DFT results

crystal  symmetry  method  E − E(P2/m order, 46% unlike pairs) [meV per atom]
ordered Sr2AsCl0.5Br0.5  Imma  HSE  46.29